DFT results

r2SCAN meta-GGA gives interstitial C at the Σ11 (113)[1-10] symmetric tilt grain boundary in L12 Al3Sc (preferred interstitial site, areal solute density 1/1.11 nm⁻²) (remark: not checked against measurements) a ΔE_seg (bulk interstitial reference in Al3Sc, negative = segregation favored) of -0.43 eV.